Calculated properties

crystal	space group	case	functional	remark	result
BF2* → BF* + F* on Pt(111)	-	-	RPBE//rev-vdW-DF2	-	forward activation barrier from the adsorbed reactant 1.47 eV
gaseous HfCl3(SMe)	-	name: trichloro(methanethiolato)hafnium	binary-encounter-Bethe (BEB) theory on G0W0 levels//ωB97X-D3(BJ)	not checked against measurements	σ_ion (total, electron impact, 10 eV) 0.00369 Å²; σ_ion (total, electron impact, 12 eV) 0.479 Å²; σ_ion (total, electron impact, 15 eV) 3.25 Å²; σ_ion (total, electron impact, 20 eV) 8.48 Å²; σ_ion (total, electron impact, 30 eV) 15.2 Å²; σ_ion (total, electron impact, 50 eV) 20.2 Å²
gaseous AsMe2(NHtBu)	-	name: (tert-butylamino)dimethylarsine	ωB97M-V//ωB97X-D3(BJ)	-	proportion of N 2p character in the vertically ionised molecular orbital 68 %; proportion of C 2p character in the vertically ionised molecular orbital 16 %; proportion of As 4p character in the vertically ionised molecular orbital 6 %; rms radius of the hole orbital for vertical ionization 1.7 angstrom
Ga at the Σ13 (320)[001] STGB in fcc Cu	-	solute swapped for a Cu atom 1.3 Å from the plane of the boundary, one per 0.69 nm² of boundary area	r2SCAN meta-GGA	this method missed its lab check	segregation energy relative to a substitutional site in bulk Cu (negative = favorable segregation) -0.08 eV
interstitial hydrogen near the Si2N2O/Si(001) heterointerface	-	bonded to 2 Si (charge +1) or 1 Si (charge -1), 1.3 Å into Si from interface 2	HSE06 hybrid DFT	one site in one model; this method missed its lab check	effective U for charge state 0 -0.30 eV
bare ruthenium (0001) substrate	-	band of the antisymmetric Ru-O stretch of O bonded to two Ru (one mode per cell) at the reacting site after the step RuO4 → RuO3* + O*, 1.0 nm² supercell	DFT (PBEsol)	the product may have lower forms	average length of the bonds undergoing the stretching vibration 1.919 angstrom
nickel monoaluminide (NiAl)	Pm-3m, no. 221	Ru-O complex (substitutional Ru and off-center substitutional O on two Ni sites), CsCl structure, supercell of 108 lattice sites, interatomic distance 4.34 Å, site-to-site distance 4.96 Å, 1 shared host neighbour(s), O bonded to 4 Al and 1 Ni	RPBE on rescaled r2SCAN geometries	not checked against measurements; may include binding to the vacancy beside O	Eb (positive if bound) 0.039 eV
otherwise adsorbate-free AlN(11-20)	-	reaction C2H5* + H* → C2H6(g) (recombinative desorption) at two bonded surface atoms (Al-C2H5 and N-H), 1.07 nm² surface cell	r2SCAN+rVV10	its k-points omit Γ, so the gap may be too wide	vacuum-aligned highest occupied eigenvalue of the initial slab -5.60 eV; slab LUMO energy relative to vacuum before the reaction step -2.32 eV; position of the slab's highest filled level on the vacuum scale following the reaction and release of any volatile product -6.06 eV
water attack on cluster-modeled SiO2 (Si(OSiH3)F2-OSiH3) with Si-O bond rupture in aqueous solution	-	neat H₂O, associative path, 4 added explicit H₂O	B3LYP-D4/C-PCM	this method missed its lab check	ΔG at 25 °C from the lower to the upper of the two points defining the ωB97M-V barrier 49.9 kJ mol⁻¹
carbon (C)	Fd-3m, no. 227	substitutional silver (AgC), charge -1, spin 1, about C3v symmetry, nucleus: Ag with 12 C at 1.89 to 2.57 Å, part of the defect and with the most spin	DD-PBE0 on HSE06 geometries	transition-metal guests' couplings missed their lab check; the orbital term is left out, and may be large	(A∥ − A_iso)/2 for ¹⁰⁷Ag 18.3 MHz
an extra Rh atom in amorphous GeS2	-	charge +2, mean over cells' lowest sites	r2SCAN meta-GGA	a learned potential made the glass; the guest binds to a flaw of the glass in some cells; an electronic state is unsure; charge or spin leaves the guest in some cells	atoms-in-molecules (AIM) charge on Rh 0.19 e; total magnetic moment 1 μB
antiparallel bilayer of H-WTe2 on ZrS2 in AbC AcA stacking	-	stacking sequence read from the bottom up, capital letters denote anions, lattice-matched by strain	DFT-LDA	not checked against measurements; rough, as the gap is nearly or fully closed	VBM energy with the top-side vacuum level set to zero -5.040 eV; CBM vs. vacuum (top surface) -5.144 eV